DFT results

formula, symmetry, case, method, remark, result
Sr4Bi2Sb, "I-42d, tetragonal", "neutral native Sr interstitial (Sr(i)), 28-atom supercell", DFT (LDA), -, density of electronic states g(E) within roughly 0.4 eV on either side of the Fermi level 0.547 states/eV per atom
CuCr2Te4, "I41/amd, tetragonal", "substitutional Ga on the Cu site (GaCu), substituted fraction x = 1/4", DFT (LDA), -, density of electronic states g(E) within roughly 0.4 eV on either side of the Fermi level 0.323 states/eV per atom; spin polarization around the Fermi energy 49.32 %; net spin magnetisation per cell 22.64 μB; maximum spin magnetic moment on a single atom 3.214 μB
Ti4Zr2C5, C2/m, -, optB88-vdW, -, density of electronic states g(E) within roughly 0.4 eV on either side of the Fermi level 0.481 states/eV per atom
TaVGe, "Pnma, orthorhombic", "substitutional Zr on the vanadium site (Zr(V)), 12.5% Zr-doped", DFT (r2SCAN), -, density of electronic states g(E) within roughly 0.4 eV on either side of the Fermi level 0.402 states/eV per atom
Y3GeC, "Cmcm, orthorhombic", "neutral Ge vacancy defect (VGe), 30-atom supercell", DFT (PBEsol), -, density of electronic states g(E) within roughly 0.4 eV on either side of the Fermi level 0.833 states/eV per atom
YbMgGe, "Pnma, orthorhombic", -, AM05, -, density of electronic states g(E) within roughly 0.4 eV on either side of the Fermi level 0.172 states/eV per atom
NbMo4Pt2Cu, P-4m2, -, HSEsol, -, density of electronic states g(E) within roughly 0.4 eV on either side of the Fermi level 0.568 states/eV per atom
BaCu2O3, "Cmmm, orthorhombic", "neutral native Cu interstitial (Cu(i)), 36-atom supercell", DFT (r2SCAN), -, density of electronic states g(E) within roughly 0.4 eV on either side of the Fermi level 0.303 states/eV per atom
Hf3Si2, P4/mbm, "Na substituting for Hf (6-fold site), 1 in 18", DFT (PBEsol), -, density of electronic states g(E) within roughly 0.4 eV on either side of the Fermi level 0.621 states/eV per atom
BaNiPdP4, "I-4m2, tetragonal", -, HISS+SOC, doubtful, density of electronic states g(E) within roughly 0.4 eV on either side of the Fermi level 0.233 states/eV per atom
V2MoCo, "Fm-3m, cubic", "neutral Mo vacancy defect (Va(Mo)), 32-atom supercell", DFT (r2SCAN), -, density of electronic states g(E) within roughly 0.4 eV on either side of the Fermi level 0.818 states/eV per atom; spin polarization around the Fermi energy 39.97 %; net spin magnetisation per cell 8.347 μB; maximum spin magnetic moment on a single atom 1.515 μB
Zr6FeSi2, "P31m, trigonal", "substitutional In on the Si site (InSi), substituted fraction x = 1/6", DFT (PBEsol), -, density of electronic states g(E) within roughly 0.4 eV on either side of the Fermi level 1.032 states/eV per atom
PbGe5Se6, "P-62m, hexagonal", -, hybrid DFT (HSE06), -, density of electronic states g(E) within roughly 0.4 eV on either side of the Fermi level 0.086 states/eV per atom
LuFe2, "P63/mmc, hexagonal", "neutral Fe vacancy defect (VFe) (site 1 of 2), 36-atom supercell", DFT (r2SCAN), -, density of electronic states g(E) within roughly 0.4 eV on either side of the Fermi level 0.799 states/eV per atom; spin polarization around the Fermi energy -45.44 %; net spin magnetisation per cell 41.99 μB; maximum spin magnetic moment on a single atom 2.340 μB
Co5Pd, "P-3m1, trigonal", "substitutional Pt on the Pd site (PtPd), 25% Pt-doped", WC, -, density of electronic states g(E) within roughly 0.4 eV on either side of the Fermi level 0.993 states/eV per atom; spin polarization around the Fermi energy -48.01 %; net spin magnetisation per cell 33.52 μB; maximum spin magnetic moment on a single atom 1.805 μB
AuAg2Sn2, I4mm, -, vdW-DF3-opt2, -, density of electronic states g(E) within roughly 0.4 eV on either side of the Fermi level 0.366 states/eV per atom
PdNi7, "Fm-3m, cubic", "substitutional Au on the Pd site (AuPd), substituted fraction x = 1/4", hybrid DFT (HSE06), "doubtful: the run may have ended in a false, metastable or unconverged electronic or spin state", density of electronic states g(E) within roughly 0.4 eV on either side of the Fermi level 0.317 states/eV per atom; net spin magnetisation per cell 26.22 μB; maximum spin magnetic moment on a single atom 1.153 μB
Pt4In, "C2/c, monoclinic", -, BEEF-vdW, -, density of electronic states g(E) within roughly 0.4 eV on either side of the Fermi level 0.681 states/eV per atom
W3P, "C2, monoclinic", "substitutional Te on the P site (TeP), substituted fraction x = 1/8", vdW-DF-C09, -, density of electronic states g(E) within roughly 0.4 eV on either side of the Fermi level 0.622 states/eV per atom
LaPdZnGe2, I-4m2, "neutral La-on-Pd antisite, 25-atom cell", rev-vdW-DF2, "doubtful: the average over energy may be far from the value at the Fermi level itself, and can even change the other way", density of electronic states g(E) within roughly 0.4 eV on either side of the Fermi level 0.368 states/eV per atom
Ca2Pd3AuSi4, "P-4m2, tetragonal", "substitutional In on the Au site (InAu), substituted fraction x = 1/4", OFR2, -, density of electronic states g(E) within roughly 0.4 eV on either side of the Fermi level 0.444 states/eV per atom
Ta8Nb2C5, "P-1, triclinic", -, DFT (r2SCAN), -, density of electronic states g(E) within roughly 0.4 eV on either side of the Fermi level 0.270 states/eV per atom
ScCoCuIn, "F-43m, cubic", "neutral In antisite on the Cu site (InCu), 32-atom supercell", DFT (PBEsol), -, density of electronic states g(E) within roughly 0.4 eV on either side of the Fermi level 0.746 states/eV per atom; spin polarization around the Fermi energy -7.06 %; maximum spin magnetic moment on a single atom 0.420 μB
PdNiGe, P4/nmm, "Mn substituting for Ni, 1 in 8", HISS, -, density of electronic states g(E) within roughly 0.4 eV on either side of the Fermi level 0.230 states/eV per atom; spin polarization around the Fermi energy -27.29 %; net spin magnetisation per cell 3.274 μB; maximum spin magnetic moment on a single atom 4.066 μB
MgPt5Ga, "P4/mmm, tetragonal", -, DFT (r2SCAN), -, density of electronic states g(E) within roughly 0.4 eV on either side of the Fermi level 0.706 states/eV per atom
V3CrSnTe8, "R3m, rhombohedral", "neutral Te vacancy defect (Va(Te)) (next to 1 Cr, 1 Sn and 2 V), 26-atom supercell", DFT (r2SCAN), -, density of electronic states g(E) within roughly 0.4 eV on either side of the Fermi level 0.314 states/eV per atom; spin polarization around the Fermi energy 75.90 %; net spin magnetisation per cell 17.91 μB; maximum spin magnetic moment on a single atom 3.458 μB
Y4As3Te, "Pmmm, orthorhombic", "substitutional P on the Te site (PTe), substituted fraction x = 1/4", hybrid DFT (HSE06), -, density of electronic states g(E) within roughly 0.4 eV on either side of the Fermi level 0.177 states/eV per atom
Cs2TaI6, "Fm-3m, cubic", -, TPSS, -, density of electronic states g(E) within roughly 0.4 eV on either side of the Fermi level 0.770 states/eV per atom
CoAuSn6, R-3, "Al substituting for Co, 1 in 4", DFT (r2SCAN), -, density of electronic states g(E) within roughly 0.4 eV on either side of the Fermi level 0.439 states/eV per atom
Hf2Pt3Ni3, P63/mmc, "Y substituting for Hf (site 2 of 2), 1 in 12", r²SCAN+rVV10, -, density of electronic states g(E) within roughly 0.4 eV on either side of the Fermi level 0.384 states/eV per atom
Ba2AuTe2F2, "P-4m2, tetragonal", "neutral F vacancy defect (VF) (site 2 of 2), 28-atom supercell", HSE12, -, density of electronic states g(E) within roughly 0.4 eV on either side of the Fermi level 0.338 states/eV per atom
Ti2WMoSe8, Imm2, "Sb substituting for Se (site 3 of 4), 1 in 16", HSE06+D3(BJ), -, density of electronic states g(E) within roughly 0.4 eV on either side of the Fermi level 0.206 states/eV per atom